| compound | space group | theory | remark | energy relative to the P2/m order with 50% unlike pairs [meV/atom] |
|---|---|---|---|---|
| monoclinic W2VNb | Cm | r2SCAN | doubtful: it includes the strain energy of another functional's geometry | -1.874 |